Calculated properties

Task: estimate the HSE06 result for Br at the Se position in cristobalite-like GeSe2 in I-42d.
Answer: d_min(Br–Ge), q = +1 2.52 Å, Br displacement from the ideal lattice site, charge state +1 0.16 Å, d_min(Br–Ge), q = -1 2.31 Å and Br displacement from the ideal lattice site, charge state -1 0.25 Å

Task: estimate the HSE06 result for Br at the Se position in GeAsSe in Pnna.
Answer: d_min(Br–Ge), q = +1 2.45 Å, Br displacement from the ideal lattice site, charge state +1 0.15 Å, d_min(Br–Ge), q = -1 2.34 Å and Br displacement from the ideal lattice site, charge state -1 0.13 Å